DFT-PBEsol predicts that non-polar orthorhombic (Pbcn) HfO2 with Zr on 75% of the cation sites, with the dopants filling adjacent cation planes in turn, normal to the polar phase's a axis (stress-free, Zr24Hf8O64 cell) has a smallest pseudocubic lattice constant of 4.966 Å, a second-longest pseudocubic lattice parameter of 5.197 Å and a pseudocubic long-axis length of 5.685 Å.
r2SCAN+rVV10 predicts that Ge-doped antipolar orthorhombic Pbca Hf0.5Zr0.5O2 with 6.25% of the cation sites occupied by Ge (clamped to the polar phase's (111) plane at 0% biaxial strain, in its own lowest orientation, one quasi-random Hf15Zr15Ge2O64 cell) (remark: not checked against measurements) has a smallest pseudocubic lattice constant of 5.006 Å, a second-longest pseudocubic lattice parameter of 5.061 Å and a pseudocubic long-axis length of 5.239 Å.
DFT (r2SCAN) predicts that antipolar orthorhombic (Pbca) ZrO2 (clamped to the polar phase's (001) plane at -2% biaxial strain, in its own lowest orientation) (remark: not checked against measurements) has a smallest pseudocubic lattice constant of 4.970 Å, a second-longest pseudocubic lattice parameter of 5.180 Å and a pseudocubic long-axis length of 5.275 Å.
hybrid DFT (HSE06) predicts that t-phase HfO2 (P42/nmc) with 9.38% Ni (cation-site basis) and 4.69% compensating O vacancies (O-site basis) (stress-free, one quasi-random Hf29Ni3O61 cell) (remark: not checked against measurements; the tetragonal cell is distorted, and is tetragonal only on average) has a smallest pseudocubic lattice constant of 5.074 Å, a second-longest pseudocubic lattice parameter of 5.076 Å and a pseudocubic long-axis length of 5.084 Å.
DFT (r2SCAN) predicts that antipolar orthorhombic (Pbca) Hf0.5Zr0.5O2 with Yb on 6.25% of the cation sites and compensating vacancies on 1.56% of the O sites (stress-free, one quasi-random Hf15Zr15Yb2O63 cell) (remark: not checked against measurements) has a smallest pseudocubic lattice constant of 5.039 Å, a second-longest pseudocubic lattice parameter of 5.104 Å and a pseudocubic long-axis length of 5.258 Å.
r2SCAN+rVV10 predicts that O-deficient, Lu-doped monoclinic Hf0.5Zr0.5O2 (P21/c), 18.8% of cation sites holding Lu and 4.69% of O sites empty for charge neutrality (stress-free, one quasi-random Hf13Zr13Lu6O61 cell) (remark: not checked against measurements; the monoclinic phase is strongly distorted) has a smallest pseudocubic lattice constant of 5.174 Å, a second-longest pseudocubic lattice parameter of 5.182 Å and a pseudocubic long-axis length of 5.315 Å.
DFT-PBEsol predicts that antipolar orthorhombic (Pbca) ZrO2 with Yb on 12.5% of the cation sites and compensating vacancies on 3.12% of the O sites (stress-free, one quasi-random Zr28Yb4O62 cell) (remark: not checked against measurements) has a smallest pseudocubic lattice constant of 5.073 Å, a second-longest pseudocubic lattice parameter of 5.116 Å and a pseudocubic long-axis length of 5.242 Å.
DFT (r2SCAN) gives O-deficient, In-doped monoclinic HfO2 (P21/c), 18.8% of cation sites holding In and 4.69% of O sites empty for charge neutrality (stress-free, one quasi-random Hf26In6O61 cell) (remark: not checked against measurements) a smallest pseudocubic lattice constant of 5.161 Å, a second-longest pseudocubic lattice parameter of 5.172 Å and a pseudocubic long-axis length of 5.313 Å.
DFT (LDA) gives antipolar orthorhombic (Pbca) Hf0.5Zr0.5O2 with La on 6.25% of the cation sites and compensating vacancies on 1.56% of the O sites (clamped to the polar phase's (111) plane at 0% biaxial strain, in its own lowest orientation, one quasi-random Hf15Zr15La2O63 cell) (remark: not checked against measurements) a smallest pseudocubic lattice constant of 4.999 Å, a second-longest pseudocubic lattice parameter of 5.054 Å and a pseudocubic long-axis length of 5.220 Å.
DFT (r2SCAN) gives Y-doped antipolar orthorhombic Pbca Hf0.5Zr0.5O2 with 18.8% Y on the cation sites and 4.69% charge-compensating O vacancies on the O sites (stress-free, one quasi-random Hf13Zr13Y6O61 cell) (remark: the antipolar phase is strongly distorted; a more distorted form of the stress-free antipolar phase is lower) a smallest pseudocubic lattice constant of 5.111 Å, a second-longest pseudocubic lattice parameter of 5.158 Å and a pseudocubic long-axis length of 5.231 Å.
DFT (LDA) predicts that Ca-doped antipolar orthorhombic Pbca Hf0.5Zr0.5O2 with 3.12% Ca on the cation sites and 1.56% charge-compensating O vacancies on the O sites (clamped to the polar phase's (111) plane at +3% biaxial strain, in its own lowest orientation, one quasi-random Zr16Hf15CaO63 cell) (remark: not checked against measurements) has a smallest pseudocubic lattice constant of 5.054 Å, a second-longest pseudocubic lattice parameter of 5.089 Å and a pseudocubic long-axis length of 5.265 Å.
DFT (LDA) predicts that HfO2 (Pbcn, SG 60) with tellurium at 3.12% of cation sites (stress-free, one quasi-random Hf31TeO64 cell) (remark: not checked against measurements) has a smallest pseudocubic lattice constant of 4.891 Å, a second-longest pseudocubic lattice parameter of 5.157 Å and a pseudocubic long-axis length of 5.648 Å.
DFT (r2SCAN) predicts that aluminum and vanadium co-doped tetragonal-phase HfO2 (P42/nmc), at 6.25% and 6.25% of cation sites, respectively (stress-free, one quasi-random Hf28Al2V2O64 cell) (remark: not checked against measurements; the tetragonal cell is distorted, and is tetragonal only on average) has a smallest pseudocubic lattice constant of 5.038 Å, a second-longest pseudocubic lattice parameter of 5.060 Å and a pseudocubic long-axis length of 5.207 Å.
DFT-PBEsol gives lanthanum and tantalum co-doped tetragonal-phase ZrO2 (P42/nmc), at 6.25% and 6.25% of cation sites, respectively (clamped to the polar phase's (001) plane at -2% biaxial strain, in its own lowest orientation, one quasi-random Zr28La2Ta2O64 cell) (remark: not checked against measurements) a smallest pseudocubic lattice constant of 4.984 Å, a second-longest pseudocubic lattice parameter of 5.171 Å and a pseudocubic long-axis length of 5.211 Å.
DFT (LDA) predicts that P21/c ZrO2 with 6.25% of the cations replaced by Ge (clamped to the polar phase's (001) plane at -3% biaxial strain, in its own lowest orientation, one quasi-random Zr30Ge2O64 cell) (remark: not checked against measurements) has a smallest pseudocubic lattice constant of 4.848 Å, a second-longest pseudocubic lattice parameter of 5.071 Å and a pseudocubic long-axis length of 5.369 Å.
r2SCAN+rVV10 predicts that Be-doped antipolar orthorhombic Pbca ZrO2 with 3.12% Be on the cation sites and 1.56% charge-compensating O vacancies on the O sites (stress-free, one quasi-random Zr31BeO63 cell) (remark: not checked against measurements) has a smallest pseudocubic lattice constant of 5.019 Å, a second-longest pseudocubic lattice parameter of 5.094 Å and a pseudocubic long-axis length of 5.267 Å.